First-principles data

CH3CH2OH adsorbed on a (111) iridium surface already carrying 1.9 ethylcyclopentadienyl ligands per square nanometer (1.61 nm² cell) was studied in rev-vdW-DF2, where its maximum C-H bond length within the adsorbate equals 1.11 Å, its C–C bond length in the adsorbate equals 1.52 Å, its length of the C–O bond in the adsorbed state equals 1.43 Å and its length of the O–H bond in the adsorbed state equals 0.99 Å.
Within rev-vdW-DF2, CH3CH2OH adsorbed on Rh(111) precovered with 1.9 (EtCp) per nm² (1.57 nm² cell) is found to have a maximum C-H bond length within the adsorbate of 1.11 Å, a C–C bond length in the adsorbate of 1.51 Å, a length of the C–O bond in the adsorbed state of 1.43 Å and a length of the O–H bond in the adsorbed state of 0.99 Å.